Computed values

Within r2SCAN+U, Cs3Rb3NiF8 (R-3m) is found to have a fully spin-polarised energy range at the top of the valence band of 0.22 eV and an opposite-spin conduction band edge above the CBM of 0.03 eV.